First-principles data

compound, space group, theory, net magnetization [μB per atom]
La₄Ag₂N, C2/m, r2SCAN meta-GGA, 0.1
VCoNi2, P4/mmm, r2SCAN meta-GGA, 0.0
KLi2TiCl6, P-1, r²SCAN+U+rVV10, 0.1
Ag3CrCl7, Cm, r²SCAN+U+rVV10, 0.2